First-principles data

crystal; system; functional; remark; vacuum level at the polarization's positive face minus that at its negative face [eV]
slab model of the orthorhombic Pca21 HfO₂ (101) surface (free-standing, 8 cation layers); polar axis c, with 1 × (O added as a peroxide) on each face per 36 Å² cell; LDA on r2SCAN+rVV10 geometries; "not checked against measurements; it may have no barrier to the lower form; only metastable"; -1.96